| Crystal | Case | Functional | Remark | E$_{slab}$+ads − E$_{slab}$ − E$_{ads}$,free [eV] |
|---|---|---|---|---|
| HfBr$_{4}$ on Co(0001)-(1×1)-H with H in fcc hollow sites | molecular adsorption, coverage 1.19 nm⁻² | r2SCAN+rVV10 | not checked against measurements | -0.56 |